Calculated properties

YVO2Se2 [P-4m2] (at 6 GPa) was studied in DFT (PBE), where its DOS near EF (about ±0.2 eV) equals 0.555 states/eV per atom. tetragonal Au-Ga compound AuGa2 [I4/mcm, No. 140] was studied in DFT (PBE), where its DOS near EF (about ±0.2 eV) equals 0.343 states/eV per atom. trigonal NbMoSe2S2 [P3m1, No. 156] (-1.5% uniaxial strain along [1-100]) was studied in SCAN, where its DOS near EF (about ±0.2 eV) equals 0.447 states/eV per atom. rock salt LuN (+1.6% biaxial strain in the (001) plane, other dimensions held) was studied in WC, where its DOS near EF (about ±0.2 eV) equals 0.036 states/eV per atom. Within DFT (PBEsol), tetragonal Sm-Ca compound SmCa [P4/mmm, No. 123] (on the lattice of SmLa) is found to have a DOS near EF (about ±0.2 eV) of 4.772 states/eV per atom, a Fermi velocity averaged over the Fermi surface of 0.885 10⁵ m/s, a spin polarization around the Fermi energy of 81.36 % and a highest spin moment of any atom of 5.694 μB. Within DFT (PBEsol), cubic Ru-Co-Al compound RuCoAl2 [Fm-3m, No. 225] (-1.6% uniaxial strain along [111]) is found to have a DOS near EF (about ±0.2 eV) of 0.512 states/eV per atom, a Fermi velocity averaged over the Fermi surface of 4.666 10⁵ m/s, a strain energy of 3.420 meV per atom and a uniaxial stress σ (positive in tension) of -5.638 GPa. Within vdW-DF-cx, monoclinic SbNbCl8 [C2/m, No. 12] (at 1 GPa) is found to have a DOS near EF (about ±0.2 eV) of 0.212 states/eV per atom. Ta2B [P-3m1] was studied in DFT (PBE), where its DOS near EF (about ±0.2 eV) equals 0.739 states/eV per atom and its Fermi velocity averaged over the Fermi surface equals 3.901 10⁵ m/s. Within DFT (PBE), tetragonal hafnium vanadium nitride HfVN2 [P4/mmm, No. 123] (remark: not the ground state) is found to have a DOS near EF (about ±0.2 eV) of 0.699 states/eV per atom, a Fermi velocity averaged over the Fermi surface of 3.636 10⁵ m/s, a spin polarization around the Fermi energy of 49.66 % and a highest spin moment of any atom of 1.350 μB. Within r²SCAN+D3(BJ), a sheet of Ge2P2Te (remark: doubtful) is found to have a DOS near EF (about ±0.2 eV) of 0.353 states/eV per atom. cubic indium barium fluoride InBaF3 [Pm-3m, No. 221] (on the lattice of LiBaF3) was studied in DFT (PBE), where its DOS near EF (about ±0.2 eV) equals 0.682 states/eV per atom. Within DFT (PBEsol), rock-salt VC [Fm-3m] (at 6 GPa) is found to have a DOS near EF (about ±0.2 eV) of 0.536 states/eV per atom and a Fermi velocity averaged over the Fermi surface of 4.855 10⁵ m/s. Within DFT (PBEsol), CrAs [P63/mmc] is found to have a DOS near EF (about ±0.2 eV) of 0.616 states/eV per atom, a Fermi velocity averaged over the Fermi surface of 4.082 10⁵ m/s, a spin polarization around the Fermi energy of 25.81 % and a highest spin moment of any atom of 2.445 μB. In experiments on CrAs (MnP type, Pnma), the ordered moment is 1.7 μB (for Cr, double-helical magnetic order). Within revPBE, NaSb [P4/mmm] (remark: doubtful) is found to have a DOS near EF (about ±0.2 eV) of 0.388 states/eV per atom. hexagonal Zn-Ga compound Zn5Ga [P-6m2, No. 187] (-3% uniaxial strain along [1-100]) was studied in WC (remark: doubtful: the k-mesh, or the interpolation on it, may be too coarse), where its DOS near EF (about ±0.2 eV) equals 0.259 states/eV per atom. hexagonal Th-Ni-Pb compound ThNiPb [P-62m, No. 189] was studied in r2SCAN meta-GGA, where its DOS near EF (about ±0.2 eV) equals 0.607 states/eV per atom. C11b MoSi2 (at 6 GPa) was studied in LAK, where its DOS near EF (about ±0.2 eV) equals 0.063 states/eV per atom. Within DFT (PBEsol), NdPd2Si2 [I4/mmm] (+2.4% biaxial strain in the (001) plane, other dimensions held) (remark: doubtful: the run may have ended in a false, metastable or unconverged electronic or spin state) is found to have a DOS near EF (about ±0.2 eV) of 3.459 states/eV per atom, a spin polarization around the Fermi energy of 81.80 %, a highest spin moment of any atom of 3.040 μB and a strain energy of 62.02 meV per atom. Within DFT (PBEsol), W (-1.5% biaxial strain in the (110) plane) is found to have a DOS near EF (about ±0.2 eV) of 0.455 states/eV per atom, a Fermi velocity averaged over the Fermi surface of 8.405 10⁵ m/s, a strain energy of 12.44 meV per atom and an avg. in-plane stress (+ = tension) of -9.047 GPa. Within PW91, a free-standing 2D crystal of niobium molybdenum sulfide NbMoS4 is found to have a DOS near EF (about ±0.2 eV) of 0.485 states/eV per atom. tetragonal tungsten ruthenium nitride WRuN [P4/nmm, No. 129] (+2.4% uniaxial strain along [100]) was studied in vdW-DF-cx, where its DOS near EF (about ±0.2 eV) equals 0.704 states/eV per atom. Within DFT (PBE), rhombohedral Ni-Cu-Sn compound Ni3Cu3Sn2 [R-3m, No. 166] (at 8 GPa) is found to have a DOS near EF (about ±0.2 eV) of 0.406 states/eV per atom. trigonal NbSi4C5 [P3m1, No. 156] was studied in DFT (PBE), where its DOS near EF (about ±0.2 eV) equals 0.339 states/eV per atom. Within rVV10, NbTi [Pm-3m] is found to have a DOS near EF (about ±0.2 eV) of 2.110 states/eV per atom and a Fermi velocity averaged over the Fermi surface of 3.645 10⁵ m/s. Within DFT-LDA, trigonal barium titanium vanadium sulfide Ba2TiVS6 [P-3m1, No. 164] (-1.5% biaxial strain in the (11-20) plane) (remark: doubtful: the k-mesh, or the interpolation on it, may be too coarse) is found to have a DOS near EF (about ±0.2 eV) of 0.322 states/eV per atom. trigonal InVNAs [P3m1, No. 156] was studied in DFT (PBE), where its DOS near EF (about ±0.2 eV) equals 0.508 states/eV per atom and its spin polarization around the Fermi energy equals 30.11 %. orthorhombic molybdenum tin sulfide MoSnS4 [Cmmm, No. 65] was studied in DFT (PBE), where its DOS near EF (about ±0.2 eV) equals 0.584 states/eV per atom. rhombohedral Nb2CGe [R-3m, No. 166] was studied in DFT (PBE), where its DOS near EF (about ±0.2 eV) equals 0.622 states/eV per atom and its Fermi velocity averaged over the Fermi surface equals 5.118 10⁵ m/s. A free-standing 2D crystal of zirconium tin selenide ZrSnSe4 (-1.6% biaxial strain in its plane) was studied in revPBE, where its DOS near EF (about ±0.2 eV) equals 0.189 states/eV per atom. Within r2SCAN meta-GGA, Sn3Si7 [I-4m2] (+1.5% uniaxial strain along [001]) is found to have a DOS near EF (about ±0.2 eV) of 0.109 states/eV per atom, a strain energy of 1.619 meV per atom and a uniaxial stress σ (positive in tension) of 1.489 GPa. Within r2SCAN meta-GGA, NbSSe [R3m] (-0.8% biaxial strain in the (0001) plane) is found to have a DOS near EF (about ±0.2 eV) of 0.835 states/eV per atom and a Fermi velocity averaged over the Fermi surface of 2.441 10⁵ m/s. Within r2SCAN meta-GGA, monoclinic ordered PdNiGe0.5Si1.5 [Pm, No. 6] (+1.5% biaxial strain in the (010) plane, other dimensions held) is found to have a DOS near EF (about ±0.2 eV) of 0.270 states/eV per atom, a strain energy of 6.624 meV per atom and an avg. in-plane stress (+ = tension) of 4.880 GPa.